Computed values

| crystal | space group | case | experimental value | theory | result |
|---|---|---|---|---|---|
| ordered Cs0.25K0.75Cl | R-3m, rhombohedral | (11-20)-oriented surface, film thickness 11.6 Å | - | DFT (PBE) | electron affinity 1.42 eV |
| Ga3PSb2 | Imm2, orthorhombic | (100)-oriented surface, film thickness 8.3 Å | - | r2SCAN meta-GGA | surface energy 0.59 J/m² |
| theta-Al2Cu | I4/mcm | neutral Cu vacancy, 24-atom cell | - | DFT-LDA | density of states within about 0.4 eV of the Fermi level 0.356 states/eV per atom |
| ordered MnSi0.5Ge0.5 | P2_1, monoclinic | - | - | PET-OMat-S (machine-learned potential) | lowest optical phonon at the zone centre (negative if imaginary) 137.0 cm⁻¹ |
| B2K3O12Ta3 | P-62m, hexagonal | - | band gap 4.0 eV (powder, polymerisable complex gel synthesis) | r2SCAN meta-GGA | theoretical band gap 3.21 eV |
| SiZr2 | I4/mcm, tetragonal | substitutional arsenic on the silicon site (As_Si), sublattice concentration 1/8 | - | PET-OMAD-S (machine-learned potential) | substitution energy -0.47 eV |
| BaS3Se | P2_1/m, monoclinic | (100)-oriented surface, film thickness 16.3 Å | - | PBEsol+D3(BJ) | ionization energy 4.79 eV |
| vacancy-ordered double perovskite Rb2PdCl6 | Fm-3m | (111) surface, 22.7 Å film | - | HSE06 hybrid DFT | theoretical smallest direct gap 2.421 eV |